Calculations on copper ruthenium oxide (CuRuO₄) (space group Cmmm, No. 65) with r2SCAN yield a crystallographic density D_x of 6.29 g/cm3, an energy above the convex hull of competing phases of 24 meV atom⁻¹, an E_coh of 4.45 eV per atom and a DOS(E_F) of 0.12 per eV per atom.

With r²SCAN+rVV10, we obtain for ScSb (space group Pm-3m) a crystallographic density D_x of 5.91 g/cm3, an energy above the convex hull of competing phases of 439 meV atom⁻¹, an E_coh of 4.20 eV per atom and a DOS(E_F) of 0.81 per eV per atom. In experiments on ScSb (Fm-3m), the cohesive energy is 774 kJ/mol (heats of formation).

Calculations on yttrium carbide (Y₃C₂) (space group P3̄m1, No. 164) with optB86b-vdW yield a crystallographic density D_x of 4.71 g/cm3, an energy above the convex hull of competing phases of 10 meV atom⁻¹ and a DOS(E_F) of 0.45 per eV per atom.

With optB86b-vdW, we obtain for La4Te2I3 (space group P-3m1) a crystallographic density D_x of 6.07 g/cm3, an energy above the convex hull of competing phases of 34 meV atom⁻¹ and a DOS(E_F) of 0.72 per eV per atom.